Formula & Symmetry & Functional & Excess of the least direct gap over the band gap by DD-r2SCANH [eV] \\
\hline
rhombohedral Cs₂Ta₃ReO₁₂ & R3m, No. 160 & DD-r2SCANH with spin-orbit coupling & 0.04 \\
tetragonal Li₂CN₂ & I4/mmm, No. 139 & DD-r2SCANH & 0.00 \\
rhombohedral AgC₄N₃ & R3̄c, No. 167 & DD-r2SCANH with spin-orbit coupling & 0.00 \\
CuC4N3 & Ima2 & DD-r2SCANH with spin-orbit coupling & 0.06 \\
cubic Hg₃Po₂Cl₂ & I2₁3, No. 199 & DD-r2SCANH with spin-orbit coupling & 0.00 \\
orthorhombic LaGaO3 & Pnma & DD-r2SCANH with spin-orbit coupling & 0.09 \\
Tl4MoO5 & C2 & DD-r2SCANH with spin-orbit coupling & 0.23 \\
tetragonal HgAl₂Te₄ & I4̄2m, No. 121 & DD-r2SCANH with spin-orbit coupling & 0.31 \\
monoclinic Hg₂P₃Cl & C2/c, No. 15 & DD-r2SCANH with spin-orbit coupling & 0.53 \\
tetragonal HgZn₃O₄ & I4̄m2, No. 119 & DD-r2SCANH with spin-orbit coupling & 0.17 \\
tetragonal ZnPt(CN)₄ & P4̄2m, No. 111 & DD-r2SCANH with spin-orbit coupling & 0.06 \\
monoclinic NaLiY₂O₄ & C2, No. 5 & DD-r2SCANH with spin-orbit coupling & 0.00 \\